r²SCAN+rVV10 run on thallium scandium protactinium telluride (Tl3ScPa2Te6) in C2/m finished: Sc local moment = 0.26 μ_B, Pa local moment = 1.38 μ_B
r2SCAN run on Ca2YSbO6 in Pc, 121Sb Mössbauer spectrum finished: Sb Mössbauer shift δ (w.r.t. InSb) = 8.26 mm/s, quadrupole coupling eQV_zz at the Sb site = 1.61 mm/s, EFG tensor eigenvalue Vzz for Sb = -3.67 ×10²¹ V/m², η of the EFG at Sb = 0.50
r2SCAN run on HfNbMnFe in F-43m finished: real part of the dielectric constant at a wavelength of 633 nm = 12, Im(ε) at 633 nm = 32
r2SCAN run on Zr3Cu4Sn4 in Immm finished: distance between the nearest copper and tin atoms = 2.53 Å, distance between the nearest zirconium and tin atoms = 2.92 Å, distance between the nearest zirconium and copper atoms = 3.07 Å
r2SCAN run on manganese palladium telluride (MnPd2Te3) in C2/m finished: D(EF) = 0.58 per eV per atom
r2SCAN run on Ca-Au-In compound Ca2Au6In3 in Cmmm finished: average volume per atom = 23 Å³/atom
r2SCAN run on lanthanum iridium platinum germanide (La2Ir4PtGe3) in P-4m2 finished: computed band gap = 0.0 eV
r2SCAN run on Sc8C3OSe4 in R-3m finished: unscreened free-electron (Drude) plasma energy = 3.22 eV, lowest unscreened intraband plasma energy over electric-field directions = 2.46 eV, lowest-energy plasmon = 1.14 eV, optical transparency window width ΔE above the plasmon = 0.29 eV, percentage of solar radiation absorbed by an opaque slab = 65 %, VLT (10 nm film) = 43 %
r2SCAN run on Zr2Ta4In3C3 in C2/c finished: enthalpy of formation = -0.6 eV atom⁻¹
r²SCAN+U run on potassium manganese vanadium oxide (K2MnV4O12) in P21/c finished: electron density-of-states effective mass = 2.7 m_0, effective density of states at the conduction band edge at 300 K = 1.1e+20 cm^-3, energy offset of the next same-spin conduction band = 0.00 eV, energy separation to the opposite-spin conduction band minimum = 0.13 eV, mh = 4.1 m_0, DOS effective mass m*_DOS (holes) = 3.1 m_0
r²SCAN+rVV10 run on C2H12F5N6Sb in C2/m finished: conduction-band effective mass = 1.30 m_0
r2SCAN run on Ca-Ni-Ir-Ga compound Ca2Ni3IrGa4 in P-4m2 finished: distance between the nearest nickel and gallium atoms = 2.38 Å, distance between the nearest iridium and gallium atoms = 2.45 Å, distance between the nearest calcium and gallium atoms = 3.13 Å
r2SCAN run on Mg-Al-Sn compound Mg6AlSn in P4/mmm finished: L* value = 91, a* value = 0.00, CIELAB yellow-blue coordinate b* = -2, chroma in the CIE L*a*b* colour space = 2
r²SCAN shifted to the HSE06 gap run on RaMg2(AsO4)2 in R-3 finished: direct absorption edge (α = 1 μm⁻¹) = 6.25 eV, computed optical absorption onset relative to Eg = 0.57 eV, direct absorption edge (α = 10 μm⁻¹) = 6.62 eV, direct-transition absorption coefficient α(589 nm) = 0.00 per μm, ideal solar cell efficiency η (thickness L = 0.5 μm, direct absorption) = 0.0 %
r2SCAN run on Zr-Rh-Pt compound ZrRh4Pt7 in P-1 finished: nearest-neighbour Rh–Rh distance = 2.70 Å, distance between the nearest rhodium and platinum atoms = 2.72 Å, nearest-neighbour Pt–Pt distance = 2.73 Å, distance between the nearest zirconium and platinum atoms = 2.77 Å
r2SCAN run on Pd-Cu-Ga compound Pd6Cu2Ga in Fmmm finished: computed band gap = 0.0 eV